Task: estimate the DFT (r2SCAN) result for NbTi5C4(001) [#12].
Answer: WF 3.10 eV

Task: estimate the DFT (r2SCAN) result for the (10-10) surface of D019 YAl3 [P63/mmc].
Answer: WF 3.31 eV

Task: estimate the DFT (r2SCAN) result for Al2GaIr4KGe(001) [#129].
Answer: WF 1.99 eV

Task: estimate the DFT (r2SCAN) result for Y4CsGe5(010) [#63].
Answer: WF 1.81 eV